Simulation summary

InSb (space group F-43m) doped with 4.5×10²⁰ cm⁻³ Hg occupying 3.12% of the In sublattice (neutral dopants in a periodic supercell, lattice constants fixed at the undoped r2SCAN+rVV10 values, without SOC) was studied in DFT (r2SCAN) (remark: not checked against measurements), where its number of free holes contributed by each dopant atom equals 1.